* amorphous Ga-Zn mixed oxide with a molar Ga-to-Zn ratio of 1:1, O atom (neighbours Ga at 1.83 Å (which has 4 O), Ga at 1.84 Å (4 O), Zn at 2.08 Å (4 O); 2.72 Å from the defect) at interstitial H (charge -1; as H on metal; nearest metals Zn at 1.7 Å, Zn at 1.8 Å, Ga at 3.0 Å, Ga at 3.1 Å and Ga at 3.1 Å): r²SCAN ΔSCF (remark: not checked against measurements; a learned potential made the glass; usually not the lowest form at this charge; without the cell's charged background, about 0.2 eV higher per unit of positive charge) O 1s BE shift vs. mean O BE of the defect-free film -0.59 eV
* 2H-tungsten diselenide, O on the Se site complexed with Ta on the W site, 2H polytype, at the measured lattice, charge -1, atom: O with 2 W at 2.07 Å and 1 Ta at 2.08 Å, part of the defect: PBEsol ΔSCF on r²SCAN geometries (remark: such values missed their lab check) O 1s binding energy minus that of oxygen substituting for selenium in charge state 0 -0.55 eV
* a-InGaZnO₄ (cooling rate 3 K/ps), random atom, pristine: HSE06 ΔSCF on r²SCAN geometries (remark: not checked against measurements; a learned potential made the glass) O 1s core-level binding energy shift relative to the O average in the defect-free film, averaged over the 7 sites bonded to 1 In and 2 Ga 0.19 eV, mean O 1s binding energy of the 8 sites bound to 1 In, 1 Ga and 1 Zn minus that of all O atoms in the defect-free film -0.16 eV, O 1s core-level binding energy shift relative to the O average in the defect-free film, averaged over the 3 sites bonded to 1 In and 3 Zn -0.10 eV, mean shift in Zn 2p core-electron binding energy (ΔCEBE) across 16 sites, measured from the zinc average in the defect-free film 0.02 eV, XPS binding-energy shift of Zn 2p from the zinc average in the defect-free film (lowest value among 16 sites) -0.60 eV
* amorphous SiO₂ with an amorphous HfO₂ overlayer, O atom (bonded to 3 Hf at 2.05 to 2.37 Å; 5.3 Å from the defect's centre; 2.5 Å into the amorphous HfO2 from the interface) at interstitial H (charge -1; 1.8 Å into the amorphous SiO2 from the interface) in a stack: PBEsol ΔSCF on HSE06 geometries (remark: atoms' shifts narrowly missed their lab check; one small model of the interface) O 1s chemical shift relative to the same atom in the absence of the defect -0.12 eV, contribution of initial-state effects to the oxygen 1s XPS shift compared with the same atom without the defect -0.14 eV, screening part of the defect-induced O 1s core-level shift (same atom, with vs. without the defect) 0.02 eV
* dried amorphous SiO2, with strained, exposed Si and 1.4 free OH per nm², O atom (bonded to C; one of 2 alike) of intact adsorbed CoCp(CO)2, coverage 0.69 per nm²: PBEsol ΔSCF on r²SCAN+rVV10 geometries (remark: not checked against measurements; one small patch, and a learned potential made the glass; the surface is metastable, as it has a lower form; at best metastable, as a reacted form is lower) core-level O 1s binding-energy shift (relative to O bonded to C in gaseous CoCp(CO)2) 0.97 eV
* monoclinic HfO₂(1̄11) hydroxylated to 2.3 bridged and 2.3 terminal OH groups/nm², O atom (in GaHO; bonded to H and Ga, and to Hf of the surface) of the adsorbed product of the step O-H* + O-Ga(OH)2* → (O)2Ga(OH)* + H2O (earlier: GaMe3 binds at O-H and loses Me as CH4, then H2O replaces the grafted group's Me with OH, releasing CH4 (twice)), coverage = 0.76/nm2: HSE06 ΔSCF on r²SCAN+rVV10 geometries (remark: not checked against measurements; the product may have lower forms) EB(O 1s) − EB(O 1s of O bonded to 2 H in gas-phase H₂O) -2.52 eV
* amorphous In-Ga mixed oxide with a molar In-to-Ga ratio of 3:1, hydroxyl's O at interstitial H (charge -1; with two electrons trapped on metals): LAK ΔSCF on r²SCAN geometries (remark: a learned potential made the glass; without the cell's charged background, about 0.2 eV higher per unit of positive charge; most sites may ionize in a larger cell; some sites aren't minima in HSE06; some sites include a lasting rearrangement of the glass; most sites are probably less stable than at charge +1) O 1s core-level binding energy shift relative to the O average in the defect-free film, averaged over the 4 sites bonded to 1 In and 1 Ga 0.81 eV
* amorphous InGaZnO_x (In/Ga/Zn molar ratio 2/3/1), O atom (of a hydroxyl; neighbours In at 2.23 Å (which has 6 O), In at 2.26 Å (5 O), In at 2.40 Å (6 O); H at 0.984 Å; 0.98 Å from the defect) at interstitial H (charge +1; as a hydroxyl; nearest metals Ga at 2.5 Å, In at 2.6 Å, In at 2.6 Å, In at 2.8 Å and Zn at 3.2 Å): LAK ΔSCF on r²SCAN geometries (remark: a learned potential made the glass; includes a lasting rearrangement of the glass; without the cell's charged background, about 0.2 eV higher per unit of positive charge) O 1s BE shift vs. mean O BE of the defect-free film 1.48 eV